Calculated properties

Compound & Space group & System & Functional & Remark & Result \\
\hline
amorphous oxide of In and Ga in the atomic ratio 1:5 & - & O atom (bonded to 2 In and 1 Ga; 3.05 Å from the defect) at an O vacancy holding one H (charge -1; as H on metal; the missing O was bonded to 1 In and 2 Ga; nearest metals Ga at 1.7 Å, In at 1.8 Å, Ga at 2.2 Å, Ga at 3.2 Å and Ga at 3.3 Å) & HSE06 on r2SCAN geometries & such values missed their lab check; a learned potential made the glass; metals trap two of the electrons, and in HSE06 such forms are almost never as stable as charge +1 & ¹⁷O QCC (C_Q) 4.92 MHz \\
shorted FeCAP made of (001)-oriented Pca21 HfO2 and (100)-oriented, oxygen-terminated RuO2 electrodes & - & 8 cation planes thick, rutile RuO2 strained to fit the film, abrupt single-domain model, polarization counted from cubic fluorite, polarized from bottom to top, with one O moved from the film's outermost layer into the electrode at the bottom interface, one per 79 Å², neutral cell & r2SCAN+rVV10 & this method missed its lab check; an electrode reconstructed & O transfer energy from the film into the electrode 3.84 eV \\
near-interface Ga vacancy, Al2SiO5 on (0001) GaN & - & 4.1-Å depth in GaN relative to interface 2, (000-1) (N-polar) GaN face adjoining Al2SiO5, bonded to 4 N atoms & HISS & one site in one model; a nearby site is lower; a lower state of another sort isn't counted; the same calculation in HSE06 missed its lab check & effective U for charge state -2 0.37 eV \\
(001)-oriented polar orthorhombic ZrO2 (space group Pca2_1) between short-circuited (110)-oriented molybdenum electrodes & - & 8 cation planes thick, bcc Mo strained to fit the film, abrupt single-domain model, polarization counted from cubic fluorite, with 1/2 O removed and 1/2 N added for each outermost cation at its top interface & r2SCAN+rVV10 & not checked against measurements; such voltages were far off in lab checks, mostly with the wrong sign & (φn^top − φn^bottom)/e at zero displacement field -0.45 V \\
gas-phase ligand-exchange intermediate (reactants HfH2(CH3O)2 + BH3, products HfH3(CH3O) + BH2OCH3) & - & spin multiplicity 1, containing both the breaking and the forming bonds & ωB97M-V//ωB97X-D3(BJ) & not checked against measurements & enthalpy change from the free reactants at 298 K -116.2 kJ mol⁻¹ \\
fluorinated anatase TiO2(001) with 4.7 terminal F per nm², after adsorption of 0.8 HF per nm² & - & A = 1.28 nm² per surface cell & r2SCAN+rVV10 & a rebuilt layer, which a real surface needn't reach; from a provisional projection & average ICOHP of the H-O bonds for added H coordinated to 1 O -9.48 eV; mean BO(H–O) by ICOBI, added H bonded to 1 O 0.77 \\
amorphous oxide of In and Ga in the atomic ratio 2:1 & - & O atom (bonded to 2 In and 2 Ga; 3.40 Å from the defect) at an O vacancy (charge 0; the missing O was bonded to 2 In and 1 Ga; nearest metals Ga at 1.6 Å, In at 2.0 Å, In at 2.6 Å, In at 3.1 Å and In at 3.4 Å) & LAK on r2SCAN geometries & such values missed their lab check; a learned potential made the glass & ¹⁷O QCC (C_Q) 2.26 MHz \\
nitrogen vacancy near the SiO2/GaN(1-100) interface & - & 1.7 Å into the GaN from interface 1, site bonded to 4 Ga & HSE06 hybrid DFT & one site in one model; one charge is only metastable; the defect moves or rebonds away from this site; this method missed its lab check & Fermi level position above the GaN VBM where the stable charge state changes between +1 and 0 3.95 eV; trap level (+1/0) below EC of GaN -0.74 eV; defect level (+1/0) above EV of a-SiO2 4.85 eV; E_CBM(a-SiO2) − ε(+1/0) 2.63 eV \\
a shorted capacitor of wurtzite Al0.67Sc0.33N (0001) between Mo(110) electrodes & - & 8 cation planes thick, ordered alloy with zigzag chains of the rarer cation, bcc Mo strained to fit the film, single domain, with Ti in place of the metal of the electrode's first plane at its top interface, polarized away from the top interface & r2SCAN+rVV10 & not checked against measurements & zero-field surface-normal polarization of the local structure at mid-thickness (layered hexagonal P6₃/mmc phase taken as P = 0) 111.7 μC cm⁻²; D (mid-film) 114.6 μC cm⁻²; mid-film strain along the film normal, referenced to bulk with identical in-plane lattice constants 0.7 %; bulk-averaged out-of-plane polar cation–anion offset Δz_bulk 0.50 Å \\
MoCl5 on the Si-terminated tetragonal MoSi2(112) surface at an initial I coverage of 5.6 atoms/nm² & - & lateral cell area: 1.24 nm² & RPBE//rev-vdW-DF2 & the same calculation in rev-vdW-DF2 missed its lab check on clean surfaces; the surface itself rearranges; the layer rearranges into a higher form than its reference, and a lower one may exist; an adsorbed state may be short-lived; the search may have missed a lower arrangement of the layer; it binds differently on the clean surface & shift in adsorption energy vs. the clean surface (positive if weaker) 2.75 eV \\
gaseous Cu(thd)2 & - & name: bis(2,2,6,6-tetramethyl-3,5-heptanedionato)copper & ωB97M-V//ωB97X-D3(BJ) & not checked against measurements; a ground state's spin is unsure & adiabatic IP 7.59 eV \\
CHOH adsorbed on Rh(111) precovered with 1.9 (EtCp) per nm² & - & 1.57 nm² cell & rev-vdW-DF2 & - & Bader charge on the adsorbate (net) -0.18 e; change in surface work function after adsorption 0.14 eV; highest harmonic wavenumber of the adsorbate 3259 cm^-1 \\
wurtzite GaN & P63mc & As on N's site next to Li on Ga's site, in its lowest form at each charge & DD-r2SCAN & not checked against measurements & V_rel (q = -2, EF = VBM) 16.0 Å3; relaxation volume at charge -2, Fermi level at the bottom of the conduction band 3.9 Å3; dE_f/dε_∥ ((001) biaxial strain, tension positive, charge state -2, EF = E_VBM) -287 meV/%; dE^f/dε under [100] uniaxial tension, charge state -2, EF = EV -97 meV/% \\
fluorinated rutile SnO2(110), with 9.3 F per nm² & - & reaction Sn* + 4 F* + 4 SiBr4(g) → Sn vacancy + SnBr4(g) + 4 SiFBr3(g) at a top Sn atom (originally bonded to 5 O and 1 F), 1.29 nm² cell & ωB97M-V//r2SCAN+rVV10 & r2SCAN+rVV10 missed its lab check on which materials etch; sensitive to the slab's thickness & energy of the overall reaction per atom removed 1.60 eV \\
amorphous Ga-Zn oxide (Ga:Zn = 1:1) & - & O atom (bonded to 2 Ga and 1 Zn; to 2 Ga and 2 Zn without the defect; 2.78 Å from the defect) at an O vacancy (charge 0; the missing O was bonded to 1 Ga and 2 Zn; nearest metals Zn at 1.4 Å, Ga at 1.7 Å, Zn at 1.9 Å, Ga at 3.1 Å and Ga at 3.4 Å) & LAK on r2SCAN geometries & such values missed their lab check; a learned potential made the glass & ¹⁷O QCC (C_Q) 3.75 MHz \\
Ga2O3 in the amorphous phase & - & O atom (bonded to 3 Ga; 3.61 Å from the defect) at an O vacancy holding one H (charge -1; as H on metal; the missing O was bonded to 3 Ga; nearest metals Ga at 1.6 Å, Ga at 1.9 Å, Ga at 2.1 Å, Ga at 3.2 Å and Ga at 3.4 Å) & r2SCAN meta-GGA & such values missed their lab check; a learned potential made the glass; metals trap two of the electrons & ¹⁷O QCC (C_Q) 4.60 MHz; EFG asymmetry parameter η 0.70 \\